DFT results

Task: estimate the r²SCAN result for a Hf atom occupying a Pb lattice site in orthorhombic lead dioxide (PbO2) (space group Pnma) (1-in-8 replacement) (remark: doubtful: the average over energy may be far from the value at the Fermi level itself, and can even change the other way).
Answer: near-Fermi-level density of states (DOS, window half-width ≈ 0.4 eV) 0.272 states/eV per atom